Crystal; Case; Method; Remark; Result
gas-phase metathesis reaction Pt(C5H7O2)2 + SiCl4 ⟶ Pt(C5H7O2)Cl + SiCl3OC(CH3)(CHC(CH3)(O)); acac: acetylacetonate; transition-state theory with Eckart tunneling on ωB97M-V//ωB97X-D3(BJ); not checked against measurements; "high-pressure-limit log₁₀(reaction efficiency per collision) at 100 °C -21.7; high-pressure-limit log₁₀(reaction efficiency per collision) at 200 °C -18.4; high-pressure-limit log₁₀(reaction efficiency per collision) at 300 °C -16.2; high-pressure-limit log₁₀(reaction efficiency per collision) at 400 °C -14.6"
amorphous In2O3; "In atom (bonded to 5 O; 2.83 Å from the defect) at an O vacancy (charge +2; the missing O was bonded to 3 In; nearest metals In at 2.1 Å, In at 2.2 Å, In at 2.4 Å, In at 2.8 Å and In at 3.3 Å)"; r²SCAN; "not checked against measurements; a learned potential made the glass; without the cell's charged background, about 0.2 eV higher per unit of positive charge; with the core hole its sign may differ"; "In 1s binding energy shift without final-state effects, relative to the In average in the defect-free film 0.09 eV; ΔEB(In 1s, initial state) with respect to the same site in the defect-free cell 0.22 eV"